{"compound": "4H-SiC", "space_group": "P63mc", "system": "Al on C's site, on the quasi-cubic site of C, net spin 1 μB at charge +4 and 2 μB at charge +3", "method": "DD-r²SCAN", "remark": "it has rearranged away from the named sites; the spin is unsure; such values missed their lab check", "relaxation energy in charge state +4, from the equilibrium geometry of charge state +3 [eV]": 0.84, "relaxation energy in charge state +3, from the equilibrium geometry of charge state +4 [eV]": 1.05}
{"compound": "HfZrO4", "space_group": "Pc", "system": "interstitial N, net spin 0 μB at charge -1 and 1 μB at charge -2", "method": "HISS", "remark": "one charge is never the lowest (negative U); from an extrapolated curve; such values missed their lab check", "relaxation energy in charge state -2, from the equilibrium geometry of charge state -1 [eV]": 3.31, "HR factor, q = -2, starting at the q = -1 geometry": 69}
{"compound": "diamond cubic silicon", "system": "Sb–Te complex (Sb_Si–Te_Si), net spin 1 μB at charge +2 and 0 μB at charge +1", "method": "HISS", "remark": "it has rearranged away from the named sites; the pair isn't bound at some charges; such values missed their lab check", "relaxation energy in charge state +2, from the equilibrium geometry of charge state +1 [eV]": 0.61, "relaxation energy in charge state +1, from the equilibrium geometry of charge state +2 [eV]": 0.35}
{"compound": "β-Ga2O3", "space_group": "C2/m", "system": "Ca on Ga's site next to a vacancy of O, on the Ga site with 4 O neighbours at a mean 1.84 Å and the O site with 3 Ga neighbours at a mean 1.91 Å, net spin 1 μB at charge +2 and 0 μB at charge +1, in a metastable form at charge +1", "method": "DFT-HSE06", "remark": "from an extrapolated curve; such values missed their lab check", "relaxation energy in charge state +2, from the equilibrium geometry of charge state +1 [eV]": 1.14, "HR factor, q = +2, starting at the q = +1 geometry": 31}
{"compound": "monoclinic HfO2", "space_group": "P21/c", "system": "Sc on Hf's site next to interstitial Cu, net spin 1 μB at charge +1 and 0 μB at charge 0", "method": "DFT-r2SCAN", "remark": "such values missed their lab check", "relaxation energy in charge state +1, from the equilibrium geometry of charge state 0 [eV]": 1.52, "HR factor, q = +1, starting at the q = 0 geometry": 60, "effective phonon energy ħΩ in charge state +1, along the +1/0 configuration coordinate [meV]": 22, "relaxation energy in charge state 0, from the equilibrium geometry of charge state +1 [eV]": 1.25, "HR factor, q = 0, starting at the q = +1 geometry": 54, "effective phonon energy ħΩ in charge state 0, along the +1/0 configuration coordinate [meV]": 19}
{"compound": "wurtzite aluminum nitride", "system": "Ga–vacancy complex (Ga_Al–V_N), net spin 0 μB at charge +3 and 1 μB at charge +2", "method": "DFT-r2SCAN", "remark": "such values missed their lab check", "relaxation energy in charge state +3, from the equilibrium geometry of charge state +2 [eV]": 0.98, "HR factor, q = +3, starting at the q = +2 geometry": 29, "effective phonon energy ħΩ in charge state +3, along the +3/+2 configuration coordinate [meV]": 28, "relaxation energy in charge state +2, from the equilibrium geometry of charge state +3 [eV]": 1.13, "HR factor, q = +2, starting at the q = +3 geometry": 32, "effective phonon energy ħΩ in charge state +2, along the +3/+2 configuration coordinate [meV]": 31}
{"compound": "wurtzite gallium nitride", "system": "Ca–vacancy complex (Ca_Ga–V_Ga), net spin 0 μB at charge 0 and 1 μB at charge -1", "method": "DFT-r2SCAN", "remark": "a lower electronic state was found; such values missed their lab check", "relaxation energy in charge state 0, from the equilibrium geometry of charge state -1 [eV]": 0.75, "HR factor, q = 0, starting at the q = -1 geometry": 17, "effective phonon energy ħΩ in charge state 0, along the 0/-1 configuration coordinate [meV]": 38, "relaxation energy in charge state -1, from the equilibrium geometry of charge state 0 [eV]": 0.89, "HR factor, q = -1, starting at the q = 0 geometry": 22, "effective phonon energy ħΩ in charge state -1, along the 0/-1 configuration coordinate [meV]": 37}
{"compound": "wurtzite zinc oxide", "system": "Sn on the Zn site, net spin 0 μB at charge +2 and 1 μB at charge +1", "method": "HISS", "remark": "from an extrapolated curve; such values missed their lab check", "relaxation energy in charge state +1, from the equilibrium geometry of charge state +2 [eV]": 0.49, "HR factor, q = +1, starting at the q = +2 geometry": 11}
{"compound": "alpha-alumina", "space_group": "R-3c", "system": "interstitial Fe atom, net spin 1 μB at charge +3 and 0 μB at charge +2", "method": "DFT-r2SCAN", "remark": "the spin is unsure; a lower electronic state was found; such values missed their lab check", "relaxation energy in charge state +3, from the equilibrium geometry of charge state +2 [eV]": 1.07, "HR factor, q = +3, starting at the q = +2 geometry": 13, "effective phonon energy ħΩ in charge state +3, along the +3/+2 configuration coordinate [meV]": 75, "relaxation energy in charge state +2, from the equilibrium geometry of charge state +3 [eV]": 1.10, "HR factor, q = +2, starting at the q = +3 geometry": 13, "effective phonon energy ħΩ in charge state +2, along the +3/+2 configuration coordinate [meV]": 77}
{"compound": "anatase TiO2", "space_group": "I41/amd", "system": "Mg on Ti's site, net spin 1 μB at charge +1 and 0 μB at charge 0", "method": "DFT-r2SCAN", "remark": "the same atoms are lower as another defect; from an extrapolated curve; such values missed their lab check", "relaxation energy in charge state +1, from the equilibrium geometry of charge state 0 [eV]": 0.78, "HR factor, q = +1, starting at the q = 0 geometry": 18}